When aniline adsorbed on bare hexagonal La2O3(0001) (molecular adsorbate, areal density 0.83 nm⁻²) is calculated with r2SCAN+rVV10, the adsorption-induced deformation energy of the surface is 0.30 eV, the deformation energy of the adsorbate is 0.03 eV, the adsorbate-slab interaction energy, excluding deformation energies is -1.49 eV and the nonlocal dispersion contribution to the adsorption energy is -0.50 eV.
We ran r2SCAN+rVV10 on EtNH2 adsorbed on Si(100)-(2×1), with one OH and one H on each dimer, and every OH on the same side of the row (molecular adsorbate, areal density 0.85 nm⁻²) and found that its adsorption-induced deformation energy of the surface is 0.21 eV, its deformation energy of the adsorbate is 0.00 eV, its adsorbate-slab interaction energy, excluding deformation energies is -1.06 eV and its nonlocal dispersion contribution to the adsorption energy is -0.19 eV.
When O₂ on the clean bixbyite In₂O₃(111) surface (molecular adsorbate, areal density 0.56 nm⁻²) is calculated with r2SCAN+rVV10, the adsorption-induced deformation energy of the surface is 0.00 eV, the deformation energy of the adsorbate is 0.00 eV, the adsorbate-slab interaction energy, excluding deformation energies is -0.27 eV, the nonlocal dispersion contribution to the adsorption energy is -0.13 eV, the ΔZPE of adsorption is 0.02 eV and the maximum adsorbate vibrational wavenumber (harmonic approximation) is 1591 cm⁻¹.
We ran r2SCAN+rVV10 on Si(OEt)4 adsorbed on hydroxylated anatase TiO2(001), with 4.7 terminal OH per nm² (molecular adsorbate, areal density 0.78 nm⁻²) (remark: the real surface's reconstruction is left out) and found that its adsorption-induced deformation energy of the surface is 1.68 eV, its deformation energy of the adsorbate is 3.48 eV, its adsorbate-slab interaction energy, excluding deformation energies is -6.94 eV and its nonlocal dispersion contribution to the adsorption energy is -0.94 eV.
We ran r2SCAN+rVV10 on BuPO3H2 adsorbed on hydroxylated α-Al2O3(0001), with 15.3 bridging OH per nm² (coverage 0.73 per nm², intact) and found that its adsorption-induced deformation energy of the surface is 0.61 eV, its deformation energy of the adsorbate is 0.45 eV, its adsorbate-slab interaction energy, excluding deformation energies is -2.64 eV and its nonlocal dispersion contribution to the adsorption energy is -0.34 eV.
When atomic Cl adsorbed on α-quartz SiO2(10-10) with 7.6 vicinal silanols per nm² (θ = 0.76 nm⁻²) is calculated with r2SCAN+rVV10, the adsorption-induced deformation energy of the surface is 0.20 eV, the adsorbate-slab interaction energy, excluding deformation energies is -0.67 eV, the nonlocal dispersion contribution to the adsorption energy is -0.11 eV, the ΔZPE of adsorption is 0.02 eV and the maximum adsorbate vibrational wavenumber (harmonic approximation) is 156 cm⁻¹.
We ran r2SCAN+rVV10 on H2Se adsorbed on Ru(0001), with a quarter layer of O in hcp hollows (2×2) (coverage 0.99 per nm², intact) (remark: at best metastable, as a reacted form is lower in r2SCAN+rVV10) and found that its adsorption-induced deformation energy of the surface is 0.03 eV, its deformation energy of the adsorbate is 0.01 eV, its adsorbate-slab interaction energy, excluding deformation energies is -1.49 eV, its nonlocal dispersion contribution to the adsorption energy is -0.30 eV, its ΔZPE of adsorption is 0.08 eV and its maximum adsorbate vibrational wavenumber (harmonic approximation) is 2296 cm⁻¹.
We ran r2SCAN+rVV10 on W(NtBu)2(NMe2)2 adsorbed on TiN(111), with a full layer of O in the places of the next N, and H on one O in three (molecular adsorbate, areal density 0.62 nm⁻²) (remark: an idealized termination; at best metastable, as a reacted form is lower in r2SCAN+rVV10) and found that its adsorption-induced deformation energy of the surface is 0.11 eV, its deformation energy of the adsorbate is 0.28 eV, its adsorbate-slab interaction energy, excluding deformation energies is -1.73 eV and its nonlocal dispersion contribution to the adsorption energy is -0.89 eV.
When Me3SiCl/Cu(111) (clean surface) (molecular adsorbate, areal density 1.14 nm⁻²) is calculated with r2SCAN+rVV10, the adsorption-induced deformation energy of the surface is 0.02 eV, the deformation energy of the adsorbate is 0.02 eV, the adsorbate-slab interaction energy, excluding deformation energies is -0.60 eV and the nonlocal dispersion contribution to the adsorption energy is -0.40 eV.
We ran r2SCAN+rVV10 on SiPh(OMe)3 adsorbed on hydroxylated monoclinic HfO2(-111), with 2.3 terminal OH and 2.3 bridging OH per nm² (molecular adsorbate, areal density 0.76 nm⁻²) and found that its adsorption-induced deformation energy of the surface is 0.53 eV, its deformation energy of the adsorbate is 1.87 eV, its adsorbate-slab interaction energy, excluding deformation energies is -4.70 eV and its nonlocal dispersion contribution to the adsorption energy is -0.93 eV.
When SiH2I2 adsorbed on bare NiSi(010), in the setting Pnma, whose b is the shortest axis (coverage 0.89 per nm², intact) is calculated with r2SCAN+rVV10 (remark: partly dissociated, with a bond stretched by over 18%; the thin slab distorts; the surface is metastable, as it has a lower form; at best metastable, as a reacted form is lower in r2SCAN+rVV10), the adsorption-induced deformation energy of the surface is 0.13 eV, the deformation energy of the adsorbate is 3.04 eV, the adsorbate-slab interaction energy, excluding deformation energies is -5.59 eV, the nonlocal dispersion contribution to the adsorption energy is -0.57 eV, the ΔZPE of adsorption is -0.01 eV and the maximum adsorbate vibrational wavenumber (harmonic approximation) is 2211 cm⁻¹.
When HI on hydroxylated monoclinic ZrO₂(-111) with 4.5 bridging OH per nm² (molecular adsorbate, areal density 0.75 nm⁻²) is calculated with r2SCAN+rVV10 (remark: at best metastable, as a reacted form is lower in r2SCAN+rVV10), the adsorption-induced deformation energy of the surface is 0.03 eV, the deformation energy of the adsorbate is 0.00 eV, the adsorbate-slab interaction energy, excluding deformation energies is -0.52 eV, the nonlocal dispersion contribution to the adsorption energy is -0.22 eV, the ΔZPE of adsorption is 0.04 eV and the maximum adsorbate vibrational wavenumber (harmonic approximation) is 2271 cm⁻¹.
We ran r2SCAN+rVV10 on HfI4 adsorbed on bare monoclinic WO3(001) (coverage 0.92 per nm², intact) and found that its adsorption-induced deformation energy of the surface is 0.57 eV, its deformation energy of the adsorbate is 0.59 eV, its adsorbate-slab interaction energy, excluding deformation energies is -2.96 eV, its nonlocal dispersion contribution to the adsorption energy is -0.70 eV, its ΔZPE of adsorption is 0.01 eV and its maximum adsorbate vibrational wavenumber (harmonic approximation) is 203 cm⁻¹.
We ran r2SCAN+rVV10 on AlMe2(OiPr) adsorbed on amorphous InGaZnO4 with 6.9 OH per nm² (molecular adsorbate, areal density 0.86 nm⁻²) (remark: one small patch, and a learned potential made the glass; the surface is metastable, as it has a lower form; a bond of the surface opens) and found that its adsorption-induced deformation energy of the surface is 1.91 eV, its deformation energy of the adsorbate is 1.35 eV, its adsorbate-slab interaction energy, excluding deformation energies is -6.23 eV and its nonlocal dispersion contribution to the adsorption energy is -0.52 eV.
We ran r2SCAN+rVV10 on HCl adsorbed on a free monolayer of MoS2, with one top S in 16 missing (coverage 0.72 per nm², intact) and found that its adsorption-induced deformation energy of the surface is 0.00 eV, its deformation energy of the adsorbate is 0.01 eV, its adsorbate-slab interaction energy, excluding deformation energies is -0.25 eV, its nonlocal dispersion contribution to the adsorption energy is -0.14 eV, its ΔZPE of adsorption is 0.02 eV and its maximum adsorbate vibrational wavenumber (harmonic approximation) is 2748 cm⁻¹.
When Ta(NtBu)(NEt2)3 adsorbed on bare InP(110) (molecular adsorbate, areal density 0.51 nm⁻²) is calculated with r2SCAN+rVV10, the adsorption-induced deformation energy of the surface is 0.32 eV, the deformation energy of the adsorbate is 0.70 eV, the adsorbate-slab interaction energy, excluding deformation energies is -2.58 eV and the nonlocal dispersion contribution to the adsorption energy is -0.99 eV.
We ran r2SCAN+rVV10 on AlMe2Cl on clean Rh(111) (molecular adsorbate, areal density 1.01 nm⁻²) (remark: partly dissociated, with a bond stretched by over 18%; at best metastable, as a reacted form is lower in r2SCAN+rVV10) and found that its adsorption-induced deformation energy of the surface is 0.22 eV, its deformation energy of the adsorbate is 2.74 eV, its adsorbate-slab interaction energy, excluding deformation energies is -5.43 eV and its nonlocal dispersion contribution to the adsorption energy is -0.57 eV.
We ran r2SCAN+rVV10 on OH on the 0.25 ML fcc-O (2×2) precovered Ir(111) surface (molecular adsorbate, areal density 0.98 nm⁻²) and found that its adsorption-induced deformation energy of the surface is 0.07 eV, its deformation energy of the adsorbate is 0.00 eV, its adsorbate-slab interaction energy, excluding deformation energies is -2.88 eV, its nonlocal dispersion contribution to the adsorption energy is -0.15 eV, its ΔZPE of adsorption is 0.12 eV and its maximum adsorbate vibrational wavenumber (harmonic approximation) is 3725 cm⁻¹.
When MeSH adsorbed on bare RuAl(110) (molecular adsorbate, areal density 1.00 nm⁻²) is calculated with r2SCAN+rVV10 (remark: at best metastable, as a reacted form is lower in r2SCAN+rVV10), the adsorption-induced deformation energy of the surface is 0.21 eV, the deformation energy of the adsorbate is 0.03 eV, the adsorbate-slab interaction energy, excluding deformation energies is -1.98 eV, the nonlocal dispersion contribution to the adsorption energy is -0.29 eV, the ΔZPE of adsorption is 0.06 eV and the maximum adsorbate vibrational wavenumber (harmonic approximation) is 3143 cm⁻¹.
When atomic N adsorbed on θ-TaN(0001), with a full layer of NH in the places of the next N (coverage 1.12 per nm²) is calculated with r2SCAN+rVV10 (remark: an idealized termination; a bond of the surface opens), the adsorption-induced deformation energy of the surface is 4.34 eV, the adsorbate-slab interaction energy, excluding deformation energies is -7.76 eV, the nonlocal dispersion contribution to the adsorption energy is -0.12 eV, the ΔZPE of adsorption is 0.13 eV and the maximum adsorbate vibrational wavenumber (harmonic approximation) is 1267 cm⁻¹.
When AlMe2(OiPr) adsorbed on Si0.5Ge0.5(100)-(2×1), with one H on each dimer atom (coverage 0.82 per nm², intact) is calculated with r2SCAN+rVV10 (remark: one random arrangement of the alloy; at best metastable, as a reacted form is lower in r2SCAN+rVV10), the adsorption-induced deformation energy of the surface is 0.02 eV, the deformation energy of the adsorbate is 0.06 eV, the adsorbate-slab interaction energy, excluding deformation energies is -0.67 eV and the nonlocal dispersion contribution to the adsorption energy is -0.38 eV.
We ran r2SCAN+rVV10 on SiMe2(NMe2)2 adsorbed on bare CoSi2(111), ending in a Si-Co-Si trilayer (molecular adsorbate, areal density 0.91 nm⁻²) and found that its adsorption-induced deformation energy of the surface is 0.17 eV, its deformation energy of the adsorbate is 1.03 eV, its adsorbate-slab interaction energy, excluding deformation energies is -2.48 eV and its nonlocal dispersion contribution to the adsorption energy is -0.82 eV.
We ran r2SCAN+rVV10 on adsorbed N₂H₄ on clean MgO(100) (molecular adsorbate, areal density 0.71 nm⁻²) and found that its adsorption-induced deformation energy of the surface is 0.16 eV, its deformation energy of the adsorbate is 0.02 eV, its adsorbate-slab interaction energy, excluding deformation energies is -1.11 eV, its nonlocal dispersion contribution to the adsorption energy is -0.18 eV, its ΔZPE of adsorption is 0.08 eV and its maximum adsorbate vibrational wavenumber (harmonic approximation) is 3523 cm⁻¹.
When AlMe2Cl adsorbed on GaAs(100)-(2×2), ending in As-S pairs (molecular adsorbate, areal density 0.78 nm⁻²) is calculated with r2SCAN+rVV10, the adsorption-induced deformation energy of the surface is 0.09 eV, the deformation energy of the adsorbate is 0.34 eV, the adsorbate-slab interaction energy, excluding deformation energies is -1.68 eV and the nonlocal dispersion contribution to the adsorption energy is -0.37 eV.